{"compound": "Ti4N3", "space_group": "Cmmm", "method": "DFT (r2SCAN)", "C11 [GPa]": 369, "C12 [GPa]": 189, "C13 [GPa]": 141, "C22 [GPa]": 425, "C23 [GPa]": 139, "C33 [GPa]": 433}
{"compound": "GaCuTi6", "space_group": "P4/mmm", "method": "DFT (r2SCAN)", "C11 [GPa]": 167, "C12 [GPa]": 85.1, "C13 [GPa]": 90.2, "C33 [GPa]": 168, "C44 [GPa]": 65.2, "C66 [GPa]": 73.1}
{"compound": "CrCuBaF7", "space_group": "Cc", "method": "r2SCAN+U", "C46 [GPa]": 2.4}
{"compound": "Na3SbO3", "space_group": "I-43m", "method": "DFT (r2SCAN)", "C11 [GPa]": 90.6, "C12 [GPa]": 23.2, "C44 [GPa]": 32.2}
{"compound": "FeVTa", "space_group": "Imma", "method": "DFT (r2SCAN)", "C11 [GPa]": 294, "C12 [GPa]": 114, "C13 [GPa]": 155, "C22 [GPa]": 384, "C23 [GPa]": 129, "C33 [GPa]": 307}
{"compound": "GeSiS3", "space_group": "P2_1/c", "method": "r2SCAN+rVV10", "C44 [GPa]": 19.1, "C55 [GPa]": 16.2, "C66 [GPa]": 13.6, "C15 [GPa]": -2.6, "C25 [GPa]": 4.4, "C35 [GPa]": -19.6}
{"compound": "CuRb4Si2O7", "space_group": "P-1", "method": "DFT (r2SCAN)", "C11 [GPa]": 58.4, "C12 [GPa]": 30.3, "C13 [GPa]": 20.5, "C22 [GPa]": 60.2, "C23 [GPa]": 34.8, "C33 [GPa]": 63.4}
{"compound": "SrVF6", "space_group": "P-1", "method": "r2SCAN+U", "C11 [GPa]": 67.9, "C12 [GPa]": 44.3, "C13 [GPa]": 37.8, "C22 [GPa]": 75.6, "C23 [GPa]": 34.7, "C33 [GPa]": 75.1}
{"compound": "type-IV clathrate Si", "method": "DFT (r2SCAN)", "C11 [GPa]": 146, "C12 [GPa]": 48.1, "C13 [GPa]": 46.2, "C33 [GPa]": 136, "C44 [GPa]": 51.0}
{"compound": "Ir3Mg2Si", "space_group": "Cmmm", "method": "DFT (r2SCAN)", "C44 [GPa]": 129, "C55 [GPa]": 109, "C66 [GPa]": 93.1}
{"compound": "ordered MnNiGe0.25Si0.75", "space_group": "Pm", "method": "DFT (r2SCAN)", "C46 [GPa]": 1.3}
{"compound": "MnMo4Nb5", "space_group": "P4/mmm", "method": "DFT (r2SCAN)", "C11 [GPa]": 340, "C12 [GPa]": 117, "C13 [GPa]": 117, "C33 [GPa]": 337, "C44 [GPa]": 47.2, "C66 [GPa]": 51.6}
{"compound": "Zr7Mg5", "space_group": "Cm", "method": "DFT (r2SCAN)", "C11 [GPa]": 109, "C12 [GPa]": 51.6, "C13 [GPa]": 32.3, "C22 [GPa]": 121, "C23 [GPa]": 28.1, "C33 [GPa]": 143}
{"compound": "SrMg2P2O8", "space_group": "P-3", "method": "DFT (r2SCAN)", "C15 [GPa]": -0.5}
{"compound": "Co5LaP3", "space_group": "Cmcm", "method": "DFT (r2SCAN)", "C44 [GPa]": 54.6, "C55 [GPa]": 103, "C66 [GPa]": 105}
{"compound": "NbTiSi2As2", "space_group": "P4mm", "method": "DFT (r2SCAN)", "C11 [GPa]": 278, "C12 [GPa]": 92.9, "C13 [GPa]": 71.7, "C33 [GPa]": 304, "C44 [GPa]": 85.2, "C66 [GPa]": 145}
{"compound": "TiRhSi2", "space_group": "Pnma", "method": "DFT (r2SCAN)", "C11 [GPa]": 322, "C12 [GPa]": 108, "C13 [GPa]": 87.8, "C22 [GPa]": 272, "C23 [GPa]": 114, "C33 [GPa]": 333}
{"compound": "Bi2Ba5O10", "space_group": "Cc", "method": "DFT (r2SCAN)", "C44 [GPa]": 22.2, "C55 [GPa]": 23.0, "C66 [GPa]": 26.7, "C15 [GPa]": -2.0, "C25 [GPa]": -4.0, "C35 [GPa]": 1.9}
{"compound": "Ba2Zn2Si", "space_group": "C2/m", "method": "DFT (r2SCAN)", "C46 [GPa]": 0.2}
{"compound": "CoPSe", "space_group": "Pbca", "method": "DFT (r2SCAN)", "C11 [GPa]": 349, "C12 [GPa]": 44.3, "C13 [GPa]": 46.9, "C22 [GPa]": 317, "C23 [GPa]": 41.1, "C33 [GPa]": 310}
{"compound": "ordered Hg0.25Zn0.75Se", "space_group": "Pmn2_1", "method": "r2SCAN+rVV10", "C44 [GPa]": 20.1, "C55 [GPa]": 20.2, "C66 [GPa]": 22.6}
{"compound": "Pt4Pd2Mg", "space_group": "C2/m", "method": "DFT (r2SCAN)", "C44 [GPa]": 79.5, "C55 [GPa]": 58.2, "C66 [GPa]": 105, "C15 [GPa]": -24.5, "C25 [GPa]": 7.1, "C35 [GPa]": 29.3}
{"compound": "C24H26N4Ni2O16", "space_group": "P-1", "method": "r2SCAN+rVV10", "C45 [GPa]": -5.5, "C46 [GPa]": 3.6, "C56 [GPa]": -5.9}
{"compound": "NbHf3O", "space_group": "Pm-3m", "method": "DFT (r2SCAN)", "C11 [GPa]": 233, "C12 [GPa]": 127, "C44 [GPa]": 106}